DFT results

Compound  Space group  Method  Energy of formation [eV per atom]  experiment
Fr6Te2BrCl  P4mm  r2SCAN+rVV10  -1.52  -
KGaH4  Cmcm  r²SCAN  -0.23  -
natrojarosite (NaFe3(SO4)2(OH)6)  -  r2SCAN+rVV10  -1.50  -
Cs2PdBr6  P-3m1  HSEsol  -1.09  -
CsPF6  R-3  r2SCAN+rVV10  -3.08  CsPF6 (Fm-3m): formation enthalpy -2379 kJ/mol (298 K)
Hg4MnSe5  R3m  r2SCAN+rVV10  -0.36  -
Rb2TlGaF6  F-43m  HSE06  -2.67  -
Sc7Sn  P-6m2  PBE  -0.18  -
Heusler ScNi2In  -  r²SCAN  -0.46  -
VCoB  P-62m  PBE  -0.54  -
K2Ac3Te4  P-3m1  r²SCAN  -1.56  -
Cs3Rh8Te8  C2/m  PBE  -0.42  -
Th2OsSi3  Imm2  r²SCAN  -0.74  -
SnO  Cmcm  PBE  -1.11  SnO (tetragonal, P4/nmm): formation enthalpy -280.71 kJ/mol (298 K)
Zr2Ti3Sn4  P63/mcm  PBE  -0.42  -
Co3In2Sn  P6/mmm  r²SCAN  0.03  -
Na3BaMnO5  P1  r²SCAN  -1.95  -
Sr2MnInO5  Ima2  r2SCAN+U  -2.45  -
KVWCl6  P1  r2SCAN+U+rVV10  -1.50  -
Y5P4  I4/m  r²SCAN  -1.66  -
Rb2LuBr4Cl  Cmcm  PBE  -1.91  -
Pb2CdF6  P-62m  r²SCAN  -2.51  -
Cs2Hg6Te7  P42nm  r2SCAN+rVV10  -0.40  -
Re3S2Br5  R3  r²SCAN  -0.59  -
KCeGeSe4  P21  r²SCAN  -1.35  -
Ag2S  P42/nnm  r2SCAN+D4  -0.06  Ag2S (P21/c): formation enthalpy -33 kJ/mol (298 K)
YbNiB4  Pbam  r²SCAN  -0.52  -
ZrBrCl  P21/m  r2SCAN+rVV10  -1.75  -
NbSiSb  P4/nmm  r²SCAN  -0.46  -
Co2O3  R-3c  r2SCAN+rVV10  -1.39  -
Cs3Ba2SbBr4  R-3m  r²SCAN  -1.93  -
CrNb2O6  Cmc21  r2SCAN+U  -2.75  -